compound & symmetry & system & theory & result \\
\hline
ScHfRhZn & P4mm & In substituting for Zn, 1 in 8 & MS0 & electronic DOS in a window of about ±0.4 eV centered on the Fermi energy 0.603 states/eV per atom \\
GaAu$_4$La$_2$Si$_3$ & P$\bar{4}$m2, #115 & neutral point defect V$_{La}$, 30-atom cell & r²SCAN & electronic DOS in a window of about ±0.4 eV centered on the Fermi energy 0.387 states/eV per atom \\
ZnAgSrSi$_2$ & I$\bar{4}$m2, #119 & point defect Li$_{Zn}$, 1 in 5 & HSEsol & electronic DOS in a window of about ±0.4 eV centered on the Fermi energy 0.206 states/eV per atom \\
La$_4$Si$_2$Sb & I$\bar{4}$2d, #122 & - & HISS+SOC & electronic DOS in a window of about ±0.4 eV centered on the Fermi energy 0.598 states/eV per atom \\
SnInSb & P3m1, #156 & - & LAK & electronic DOS in a window of about ±0.4 eV centered on the Fermi energy 0.374 states/eV per atom \\
Np$_2$NSb & R$\bar{3}$m, #166 & - & rMS-RPBEl & electronic DOS in a window of about ±0.4 eV centered on the Fermi energy 2.293 states/eV per atom; near-E$_F$ spin polarization 74.28 %; maximum local spin moment 3.566 Bohr magnetons \\
Mo$_6$Ti$_2$CN$_3$ & C2, #5 & neutral point defect O$_{i}$, 36-atom cell & HSE & electronic DOS in a window of about ±0.4 eV centered on the Fermi energy 0.344 states/eV per atom \\
Ti3Pt & Pm-3n & Nb substituting for Ti, 1 in 24 & GGA-PBEsol & electronic DOS in a window of about ±0.4 eV centered on the Fermi energy 1.149 states/eV per atom \\
CoSc$_5$ & P$\bar{1}$, #2 & - & OFR2 & electronic DOS in a window of about ±0.4 eV centered on the Fermi energy 1.231 states/eV per atom \\
rock-salt NbC & Fm$\bar{3}$m, #225 & point defect Pb$_{Nb}$, 1 in 16 & r²SCAN & electronic DOS in a window of about ±0.4 eV centered on the Fermi energy 0.354 states/eV per atom \\
marcasite-type NiSe$_2$ & Pnnm, #58 & - & r²SCAN & electronic DOS in a window of about ±0.4 eV centered on the Fermi energy 0.645 states/eV per atom \\
Sn$_4$Ti$_6$Zr & R$\bar{3}$m, #166 & - & HSE & electronic DOS in a window of about ±0.4 eV centered on the Fermi energy 0.671 states/eV per atom \\